{"formula": "MgSn3Ge2Si2N8", "sg": "P1", "xc": "SevenNet-0 (machine-learned potential)", "remark": "doubtful: the cell and its end members may not have kept one structure", "energy of mixing from Mg2GeSiN4 and Sn2GeSiN4 in the Pc structure [meV/atom]": 47.33}